DFT results

r2SCAN+rVV10 gives a surface O atom (bonded to 2 Ti, and to Hf of the adsorbate; level with the adsorbate-free surface's top heavy atom; one of 2 alike) beside the adsorbed product of the step Hf(NMe2)4 → Hf(NMe2)3* + NMe2* on bare (110)-oriented surface of rutile-structured TiO<sub>2</sub> (surface coverage 0.87 nm⁻²) (remark: the product may have lower forms) a shortest O-Ti bond distance of 1.91 angstrom, a maximum O–Ti bond length of 2.01 angstrom and a r(O_surf–Hf_ads) of 2.19 angstrom. r2SCAN+rVV10 gives a surface O atom (bonded to 3 Ti; accepting an H bond from F; 0.1 Å below the adsorbate-free surface's top heavy atom) beside reacted ClF3 (split into Cl (on Ti), 2 × F (on Ti) and HF (with H from the slab, with no bond to the surface)) on TiN(111), with a full layer of O in the places of the next N, and H on one O in three (coverage 1.08 per nm²) (remark: an idealized termination; other products may be lower) a shortest O-Ti bond distance of 1.94 angstrom, a maximum O–Ti bond length of 2.06 angstrom and a d(H···A) of the H-bond accepted from F of 1.81 angstrom. r2SCAN+rVV10 predicts that a surface O atom (bonded to 2 Ti and 4 Sr; 3.3 Å below the surface's top heavy atom; one of 12 alike) of hydroxylated tetragonal SrTiO3(001), SrO-ended, with 3.3 OH that bridge two Sr and 3.3 lattice OH per nm² (remark: the real surface's full reconstruction is left out; the surface is metastable, as it has a lower form) has a shortest O-Ti bond distance of 1.94 angstrom, a maximum O–Ti bond length of 2.02 angstrom, a shortest O-Sr bond distance of 2.53 angstrom and a maximum O–Sr bond length of 2.94 angstrom.